Ti8VBi2 in C2/m by DFT (r2SCAN) → mean net atomic charge of Ti from Bader analysis 0.49 e, mean net atomic charge of V from Bader analysis -0.86 e, mean net atomic charge of Bi from Bader analysis -1.54 e
Y5Cu2 in C2/c by DFT (r2SCAN) → NN Y–Cu separation 2.79 angstrom